Calculated properties

* MnPd6Zr (P4/mmm, no. 123): PBEsol elastic tensor component C44 108.9 GPa, Poisson's ratio (Hill) 0.321, isotropic aggregate VP 5.144 km s⁻¹, polycrystalline shear wave velocity 2.642 km s⁻¹, Debye temperature from elastic wave velocities 357.2 K
* C6H18N8O6S2 (P-1, no. 2): HSE06+D3 calculated minimum vertical band gap 4.340 eV
* AgAsCu2Se4 (P-42m, no. 111): LDA reflectivity at 589 nm 51.56 %, n(589 nm) 3.023, optical constant k at λ = 589 nm 2.963, n(193 nm) 1.730, optical constant k at λ = 193 nm 2.228
* C18H10Cl2 (P-1, no. 2): HSE06+D3(BJ) (remark: without LO-TO splitting) maximum zone-center phonon frequency (no LO-TO splitting) 3236 1/cm
* Co3Ni (R-3m, no. 166): r2SCAN+SOC magnetic moment per atom 1.51 μB/atom
* CoIr3 (I4/mmm, no. 139), +2% uniaxial strain parallel to [001]: OFR2 average DOS within approximately ±0.2 eV of the Fermi level 1.131 states/eV per atom, mean Fermi velocity ⟨vF⟩ 4.328 10⁵ m/s, spin polarisation near the Fermi level 1.78 %, largest local spin magnetic moment μ_spin 1.366 μ_B
* Cd2Hg2S2SeTe (P4/mmm, no. 123): PET-MAD-S 1.6 (machine-learned potential) elastic tensor component C44 23.26 GPa, Poisson's ratio (Hill) 0.327, isotropic aggregate VP 3.450 km s⁻¹, polycrystalline shear wave velocity 1.749 km s⁻¹, Debye temperature from elastic wave velocities 203.8 K
* FeNb6Sb2 (P-62m, no. 189), lattice parameters set to Zr6FeSb2 values: MACE-MPA-0 (machine-learned potential) bulk modulus K 63 GPa
* In3IrMg (Pm-3m, no. 221), lattice parameters set to CoMgIn3 values: LDA calculated energy band gap 0.00 eV
* chalcopyrite As2SiZn, under biaxial strain of -2.4% in the (110) plane: HSEsol calculated minimum vertical band gap 1.412 eV; vs measured: unstrained As2SiZn (chalcopyrite, I-42d): smallest direct gap = 2.13 eV (300 K, A transition, pseudodirect material)
* Ge2PbPt2 (P63/mmc, no. 194): BEEF-vdW average DOS within approximately ±0.2 eV of the Fermi level 0.390 states/eV per atom
* HgGeTeO6 (P312): r²SCAN bulk modulus K 133 GPa